First-principles data

a mean-field microkinetic model on rev-vdW-DF2 (worse than guessing on published processes) gives thermal ALD of Mo on Mo(110) from Mo(PhMe)2, then O3, then H2 (doses: 10 Pa for 2 s then 100 Pa for 10 s then 100 Pa for 10 s, with 5 s purges) (remark: this model missed its lab check; depends on steps whose barriers are unknown; the model has no sink for the precursor's carbon, so any that stays limits growth; saturation is unsure, as dense layers rebuild the surface; rests on which adsorbates are assumed to crowd each other; the precursor may go on decomposing, so the real window may end far lower; the film may be impure) an ALD window start temperature (temperature scan 50 to 400 °C) of 350 °C.

a mean-field microkinetic model on r²SCAN+rVV10//rev-vdW-DF2 (worse than guessing on published processes) gives thermal ALD cycle Rh(CH₂CHCH₂)₃/purge/O₃/purge/H₂/purge for Rh growth on Rh(111) (doses: 10 Pa for 2 s then 100 Pa for 10 s then 100 Pa for 10 s, with 5 s purges) (remark: this model missed its lab check; depends on steps whose barriers are unknown; the model has no sink for the precursor's carbon, so any that stays limits growth; the slab's lower magnetic state isn't used) an ALD window start temperature (temperature scan 50 to 400 °C) of 75 °C.

a mean-field microkinetic model on r²SCAN+rVV10//rev-vdW-DF2 (worse than guessing on published processes) predicts that thermal ALD of Ir on Ir(111) using IrCl₃ and HCOOH (doses: 10 Pa for 2 s then 100 Pa for 10 s, with 5 s purges) (remark: this model missed its lab check) has an ALD window start temperature (temperature scan 50 to 400 °C) of 175 °C and an upper temperature limit of the ALD window (scanned from 50 to 400 °C) of 275 °C.

a mean-field microkinetic model on rev-vdW-DF2 (worse than guessing on published processes) gives thermal atomic layer deposition of RhSi from Rh(CH₂CHCH₂)(CO)₂ and then SiH₂I₂ on the silicon-terminated RhSi(011) surface (MnP structure, b < a < c) (doses: 10 Pa for 2 s then 100 Pa for 10 s, with 5 s purges) (remark: this model missed its lab check; growth from the precursor alone may be false; the model has no sink for the precursor's carbon, so any that stays limits growth; the precursor may go on decomposing, so the real window may end far lower; the film may be impure; by-products leave only because the model's crowding weakens their binding; the window has gaps; a dose's limit may be the assumed depth at some temperatures) an ALD window start temperature (temperature scan 50 to 400 °C) of 225 °C.